yttrium scandium gallium nitride YScGaN3 in P3m1, Cd_Sc, 1 in 4 | MACE-MPA-0 (machine-learned potential) | substitution energy 5.37 eV